We ran DFT (r2SCAN) on tetragonal gallium sesquisulfide (space group I4cm, No. 108) and found that its net spin moment is 0.0 μB/atom.